Computed values

Calculations on orthorhombic C2H6Cl5TaS (Cmc2_1) with SevenNet-0+D3(BJ) (machine-learned potential) (remark: without LO-TO splitting) yield a top zone-centre optical mode of 3052 cm^-1.

With HISS, we obtain for monoclinic IrCo2AgAl4 (C2/m) (C2/m ordered phase) (remark: doubtful: it includes the strain energy of another functional's geometry) a ΔE relative to the R-3m configuration of -29.95 meV atom⁻¹.